{"compound": "orthorhombic Ta₂NbN₃ (tantalum niobium nitride)", "space_group": "No. 38", "method": "DFT (PBEsol)", "lowest optical phonon at the zone centre (negative if imaginary) [cm⁻¹]": 149.8}
{"compound": "orthorhombic In₃Al₂P₃As₂", "space_group": "No. 44", "system": "with the lattice vectors of In₃Ga₂P₃As₂", "method": "MACE-MPA-0 (machine-learned potential)", "lowest optical phonon at the zone centre (negative if imaginary) [cm⁻¹]": 54.30}
{"compound": "trigonal KNaTiF₆ (potassium sodium titanium fluoride)", "space_group": "No. 149", "system": "+1% (101̄0) biaxial strain", "method": "DFT (r2SCAN)", "lowest optical phonon at the zone centre (negative if imaginary) [cm⁻¹]": 57.35, "mean electronic relative permittivity": 1.955, "long-wavelength refractive index (mean over directions)": 1.398}
{"compound": "stannite-type Cu₂MnSnS₄", "system": "+1.5% biaxial strain parallel to (110), zero out-of-plane strain", "method": "DFT (r2SCAN)", "lowest optical phonon at the zone centre (negative if imaginary) [cm⁻¹]": 73.33}